Within r2SCAN+D3(BJ)-ATM, a nitrogen-on-oxygen substitution (N$_\text{O}$) (site 8 of 8) in ordered Mg$_{0.25}$Zn$_{0.75}$WO$_{4}$ (#3) (substitution level 1/32) is found to have a cell spin magnetic moment of 1 Bohr magnetons and a largest atomic spin magnetic moment of 0.625 Bohr magnetons.
A neutral vanadium vacancy defect (Va$_\text{V}$) in Cl$_{4}$FK$_{2}$V (#123) (32-atom supercell) was studied in r2SCAN+rVV10, where its cell spin magnetic moment equals 3.037 Bohr magnetons and its largest atomic spin magnetic moment equals 0.921 Bohr magnetons.
Within DFT (PBEsol), a tellurium-on-indium substitution (Te$_\text{In}$) in InO$_{4}$V-V (substitution level 1/4) is found to have a cell spin magnetic moment of 1 Bohr magnetons and a largest atomic spin magnetic moment of 0.414 Bohr magnetons.
Neutral antisite calcium on the iron sublattice (Ca$_\text{Fe}$) in double perovskite Ca$_{2}$FeO$_{6}$Os (40-atom supercell) was studied in DFT (PBEsol) (remark: doubtful: the moment doesn't fit the electron count, so bands are partly filled on this k-mesh), where its cell spin magnetic moment equals 12.89 Bohr magnetons and its largest atomic spin magnetic moment equals 3.604 Bohr magnetons.
Within r2SCAN+rVV10, a chlorine-on-bromine substitution (Cl$_\text{Br}$) (5-fold site) in Br$_{4}$FeNa$_{2}$ (#65) (25% Cl-doped) is found to have a cell spin magnetic moment of 4 Bohr magnetons and a largest atomic spin magnetic moment of 3.622 Bohr magnetons.
Within DD-r2SCANH, a neutral native silver interstitial (Ag$_\text{i}$) in AgI$_{2}$Rb (#119) (36-atom supercell) (remark: doubtful) is found to have a cell spin magnetic moment of 1 Bohr magnetons.
Within HISS, neutral antisite zirconium on the vanadium sublattice (Zr$_\text{V}$) in a sheet of Se$_{6}$VZr$_{2}$ (36-atom supercell) (remark: doubtful: the cells may be in different spin or electronic states, so their differences needn't come from the stated change) is found to have a cell spin magnetic moment of 4.095 Bohr magnetons and a largest atomic spin magnetic moment of 1.827 Bohr magnetons.
An aluminum-on-silicon substitution (Al$_\text{Si}$) in Mn$_{2}$SiW (#123) (substitution level 1/8) was studied in DFT (PBEsol) (remark: doubtful), where its cell spin magnetic moment equals 0.417 Bohr magnetons and its largest atomic spin magnetic moment equals 0.027 Bohr magnetons.
Within WC, a scandium-on-tellurium substitution (Sc$_\text{Te}$) in paratellurite (O$_{2}$Te) (substitution level 1/16) (remark: doubtful: the moment doesn't fit the electron count, so bands are partly filled on this k-mesh) is found to have a cell spin magnetic moment of 0.779 Bohr magnetons and a largest atomic spin magnetic moment of 0.044 Bohr magnetons.
Within B1WC, a neutral lead vacancy defect (v$_\text{Pb}$) (site 2 of 2) in CdPb$_{3}$SeTe$_{3}$ (#47) (32-atom supercell) is found to have a cell spin magnetic moment of 2 Bohr magnetons and a largest atomic spin magnetic moment of 0.158 Bohr magnetons.
Within AM05, a hafnium-on-yttrium substitution (Hf$_\text{Y}$) in O$_{3}$ScY (#62) (substitution level 1/8) is found to have a cell spin magnetic moment of 1 Bohr magnetons and a largest atomic spin magnetic moment of 0.299 Bohr magnetons.
Neutral antisite sodium on the aluminum sublattice (Na$_\text{Al}$) in AlClH$_{4}$Na$_{2}$O$_{4}$ (#129) (48-atom supercell) was studied in PBEsol+D3(BJ), where its cell spin magnetic moment equals 2 Bohr magnetons and its largest atomic spin magnetic moment equals 0.333 Bohr magnetons.
Within r2SCAN meta-GGA, a neutral K vacancy (site 2 of 2) in CsRbK2Cl4 (P2/m) (32-atom cell) is found to have a cell spin magnetic moment of 1 Bohr magnetons and a largest atomic spin magnetic moment of 0.148 Bohr magnetons.
A molybdenum-on-silicon substitution (Mo$_\text{Si}$) in O$_{3}$SiSr (#221) (substitution level 1/8) was studied in r2SCAN+D3(BJ)-ATM, where its cell spin magnetic moment equals 2 Bohr magnetons.
Within r2SCAN meta-GGA, a manganese-on-aluminum substitution (Mn$_\text{Al}$) (site 1 of 3) in Al$_{2}$Ti (#65) (substitution level 1/24) (remark: doubtful) is found to have a cell spin magnetic moment of 2.888 Bohr magnetons.
Within PBEsol+SOC, a phosphorus-on-oxygen substitution (P$_\text{O}$) in AsFO (#14) (12.5% P-doped) is found to have a cell spin magnetic moment of 1 Bohr magnetons, a largest atomic spin magnetic moment of 0.353 Bohr magnetons and a largest single-atom μ$_{orb}$ (magnitude) of 0.000 Bohr magnetons.